K3NdV2O8 in P21/m by DFT-r2SCAN -> n(K 3p) per atom summed over filled states 6.0, occupied K 3p band center relative to the valence band maximum -11.40 eV, n(Nd 5d) per atom summed over filled states 1.2, occupied Nd 5d band center relative to the valence band maximum -2.47 eV, n(V 3d) per atom summed over filled states 3.0, occupied V 3d band center relative to the valence band maximum -2.80 eV
MnCoSi in P-62m by DFT-r2SCAN -> n(Mn 3d) per atom summed over filled states 5.7, mean energy of the filled manganese 3d states measured from the Fermi level -3.24 eV, n(Co 3d) per atom summed over filled states 8.0, mean energy of the filled cobalt 3d states measured from the Fermi level -2.72 eV, n(Si 3p) per atom summed over filled states 3.2, mean energy of the filled silicon 3p states measured from the Fermi level -4.67 eV
Li3Y2ScS6 in C2/m by DFT-r2SCAN -> n(Y 4d) per atom summed over filled states 1.8, n(Sc 3d) per atom summed over filled states 1.6, n(S 3p) per atom summed over filled states 4.9, occupied S 3p band center relative to the valence band maximum -1.85 eV
C6H4BF3O2 in P-1 by r2SCAN+rVV10 -> n(C 2p) per atom summed over filled states 2.6, occupied C 2p band center relative to the valence band maximum -4.93 eV, n(H 1s) per atom summed over filled states 0.5, occupied H 1s band center relative to the valence band maximum -6.36 eV, n(B 2p) per atom summed over filled states 1.3, occupied B 2p band center relative to the valence band maximum -5.26 eV
RbLu(SO4)2 in P2/c by DFT-r2SCAN -> n(Rb 4p) per atom summed over filled states 6.0, occupied Rb 4p band center relative to the valence band maximum -7.79 eV, n(Lu 5d) per atom summed over filled states 1.2, occupied Lu 5d band center relative to the valence band maximum -4.03 eV, n(Lu 4f) per atom summed over filled states 14, occupied Lu 4f band center relative to the valence band maximum -1.93 eV
Rb2CuAuI6 in C2/m by r2SCAN+rVV10 -> n(I 5p) per atom summed over filled states 5.4, occupied I 5p band center relative to the valence band maximum -1.84 eV
Au3Zn2In2 in C2/m by DFT-r2SCAN -> n(Au 5d) per atom summed over filled states 9.7, mean energy of the filled gold 5d states measured from the Fermi level -5.24 eV, n(Zn 3d) per atom summed over filled states 10, mean energy of the filled zinc 3d states measured from the Fermi level -7.87 eV, n(In 5s) per atom summed over filled states 1.3, mean energy of the filled indium 5s states measured from the Fermi level -5.89 eV
Mg3V2Si4O14 in C2/c by r2SCAN+U -> n(V 3d) per atom summed over filled states 3.1, occupied V 3d band center relative to the valence band maximum -2.51 eV, n(Si 3p) per atom summed over filled states 0.9, occupied Si 3p band center relative to the valence band maximum -7.05 eV, n(O 2p) per atom summed over filled states 5.2, occupied O 2p band center relative to the valence band maximum -5.13 eV
C20H10N4O2 in P-1 by r2SCAN+rVV10 -> n(C 2p) per atom summed over filled states 2.6, occupied C 2p band center relative to the valence band maximum -5.60 eV, n(H 1s) per atom summed over filled states 0.6, occupied H 1s band center relative to the valence band maximum -6.67 eV, n(O 2p) per atom summed over filled states 4.6, occupied O 2p band center relative to the valence band maximum -4.21 eV
MgInAlS4 in I-4 by DFT-r2SCAN -> n(In 5s) per atom summed over filled states 0.9, occupied In 5s band center relative to the valence band maximum -5.78 eV, n(In 5p) per atom summed over filled states 1.5, n(Al 3p) per atom summed over filled states 1.6, n(S 3p) per atom summed over filled states 4.9, occupied S 3p band center relative to the valence band maximum -1.72 eV
KCd4AsP2 in R-3m by r2SCAN+rVV10 -> n(K 3p) per atom summed over filled states 6.0, occupied K 3p band center relative to the valence band maximum -14.33 eV, n(Cd 4d) per atom summed over filled states 10, occupied Cd 4d band center relative to the valence band maximum -8.92 eV, n(As 4s) per atom summed over filled states 1.9, occupied As 4s band center relative to the valence band maximum -10.90 eV
C8H8Cl2N4Pd in P-1 by r2SCAN+rVV10 -> n(H 1s) per atom summed over filled states 0.7, occupied H 1s band center relative to the valence band maximum -6.26 eV, n(Cl 3p) per atom summed over filled states 5.5, occupied Cl 3p band center relative to the valence band maximum -1.69 eV